Compound & Case & Theory & Remark & Defect-induced Si 2p BE shift in the initial-state approximation (one atom, 3.5 Å from the defect center) [eV] & Defect-induced O 1s BE shift in the initial-state approximation (one atom, 3.6 Å from the defect center) [eV] & Defect-induced Si 2p BE shift in the initial-state approximation (one atom, 3.7 Å from the defect center) [eV] & Defect-induced Si 2p BE shift in the initial-state approximation (one atom, 4.0 Å from the defect center) [eV] \\
\hline
SiO2 on Si(110) & O vacancy (charge 0; 2.5 Å into the amorphous SiO2 from the interface; nearest its centre are Si at 1.3 Å, Si at 1.5 Å and O at 2.1 Å) in a stack & PBEsol on HSE06 geometries & atoms' shifts narrowly missed their lab check; one small model of the interface & 0.05 & -0.04 & 0.08 & 0.02 \\